DFT results

Compound; Case; Functional; Remark; Result
oxygen vacancy with incorporated nitrogen near the interface between amorphous La₂O₃ and the amorphous SiO₂ beneath it; within non-crystalline La₂O₃, 0.5 Å from interface no. 1; TASK; "one site in one model; a metastable level in HSE06; the same calculation in HSE06 missed its lab check"; "transition level above valence band of amorphous La2O3 (+1/0) 1.68 eV; transition level above valence band of amorphous La2O3 (0/-1) 1.11 eV"
missing O atom near the interface of amorphous La₂O₃ with amorphous HfO₂; distance to interface 2 = 5.8 Å, in a-La₂O₃, La coordination number 4; HISS; "one site in one model; includes a wider rearrangement of the stack; not converged with the cell's size; a lower structure may be missing; the same calculation in HSE06 missed its lab check"; transition level above valence band of amorphous La2O3 (+2/+1) 3.79 eV